First-principles data

| formula | space group | theory | static index of refraction (electronic only) | high-frequency dielectric constant ε∞ | refractive index at 589 nm | static electronic birefringence | Δn at 589 nm | Abbe number Vd |
|---|---|---|---|---|---|---|---|---|
| C5H5O3N | P-1, no. 2 | r²SCAN+rVV10 shifted to the HSE06 gap | 1.71 | 2.91 | 1.74 | 0.384 | 0.418 | 31 |